DFT-r2SCAN gives platinum silver oxide (PtAgO2) (No. 10) an average volume per atom of 13.6 Å3/atom.
rev-vdW-DF2 gives In4N3As (No. 8) a density of states within about 0.4 eV of the Fermi energy of 0.094 states/eV per atom.
PBEsol+DMFT predicts that a neutral Co vacancy in Rh2CoAl3 (P4/mmm) (24-atom cell) has a largest local d moment surviving at long times in the paramagnet of 0.289 μ_B and a highest instantaneous on-site magnetic moment of the d electrons of 1.373 μ_B.
rVV10 gives a sheet of InSbTe3 (Pnma) (1 layer) a cleavage energy E_cl of 0.40 J/m2.
DFT-r2SCAN predicts that the (100) surface plane of calcium oxide (CaO2) (No. 33) (10.5 Å film) has a surface formation energy of 1.30 J/m2.
DD-RSH-CAM predicts that Ag2Ga2SSe3 (C2) has a calculated largest energy gap near the Fermi level of 2.083 eV and a calculated energy gap between occupied and unoccupied states of 2.083 eV.
MACE-MPA-0 (machine-learned potential) predicts that Fe5Co2 (R-3m) has a C44 of 90.88 GPa, a Poisson's ratio ν_H in the Hill approximation of 0.290, a polycrystalline longitudinal elastic wave velocity v_l of 6.646 km s⁻¹, a speed of sound (shear waves, polycrystal) of 3.611 km s⁻¹ and a θ_D^el of 527.6 K.
mTASK predicts that Pt2In3 intermetallic (No. 12) has a calculated electronic band gap of 0.00 eV.
DFT (LDA) gives the (010) surface plane of Sn3GeSi2 (No. 8) (6.4 Å film, hydrogen-capped) an ionization energy of 4.66 eV.
TM predicts that a (10-11) surface slab of sodium lithium lead antimonide (Na2Li2PbSb2) (about 8 Å thick (on the ordered crystal's own axes)) has an electron affinity χ of 3.30 eV.
r2SCAN+rVV10 predicts that CdZnGeO4 (No. 8) has a formation energy from the elements of -1.60 eV/atom.
DFT-r2SCAN gives a neutral oxygen-site vacancy (site 4 of 4) in Co2P2O7 (No. 14) (44-atom cell) (remark: not the ground state) a calculated largest energy gap near the Fermi level of 1.468 eV and a calculated energy gap between occupied and unoccupied states of 1.468 eV.